DFT results

Task: estimate the r²SCAN+U+rVV10 result for the LuWO4(11-1) surface (#13).
Answer: E_vac − E_VBM 5.11 eV

Q: What does DFT (r2SCAN) give for Ir3InGa2 (P-3m1)?
A: The shear modulus μ is 42 GPa and the elastic modulus (E) is 117 GPa.

Task: estimate the the study of a defect (r²SCAN, against HSE06's band edges) result for a Li-for-Zn substitution (LiZn) in ZnMoO4 (zinc molybdate) (#2).
Answer: impurity formation energy for a Fermi level at the center of the band gap 0.72 eV

Q: What does DFT (r2SCAN) give for the BaAg3F6(041) surface (#65) (remark: perhaps lowered by a distortion)?
A: The E_surf is 0.31 J m-2.

Q: What does hybrid DFT (HSE06) give for K2TiTeO6 (R3)?
A: The theoretical smallest valence-to-conduction band separation at the same k-point is 4.22 eV and the theoretical SOC-corrected band gap is 4.18 eV.

Q: What does DFT (r2SCAN) give for interstitial Cl in ZnHf3N2 (P63/mmc) (remark: for that concentration alone, with the framework broken)?
A: The binding energy Eb of one inserted Cl atom is 2.73 eV.

Task: estimate the r²SCAN+rVV10 result for DyCoSn2 (#129) (remark: 4f moments left out).
Answer: net spin moment 0.00 μ_B/atom

Q: What does DFT (r2SCAN) give for the (110) surface of hollandite TiO2 (I4/m)?
A: The E_surf is 0.42 J m-2.
When TiO2 (rutile, P42/mnm) is measured, the mean surface energy is 2.2 J/m² (surface enthalpy).

Task: estimate the r²SCAN+rVV10 result for K2MgTe2 (#72).
Answer: net spin moment 0.00 μ_B/atom

Q: What does DFT (r2SCAN) give for Ba3CdNb2O9 (barium cadmium niobate) (#164)?
A: The crystallographic density Dx is 6.49 g/cm³, the energy relative to the most stable decomposition products is -40 meV atom⁻¹ and the cohesive energy is 5.99 eV atom⁻¹.

Task: estimate the DFT (r2SCAN) result for the (11-20) surface of V5Ge3B (P63/mcm).
Answer: E_surf 2.02 J m-2

Q: What does hybrid DFT (HSE06) give for LiZnAsO4 (I-4)?
A: The theoretical smallest valence-to-conduction band separation at the same k-point is 5.51 eV and the theoretical SOC-corrected band gap is 5.23 eV.